First-principles data

Si: the Si(001) surface with 1 B and 1 C added, structure ea79cd by PBEsol => energy difference ΔE with respect to the starting configuration -1.89 eV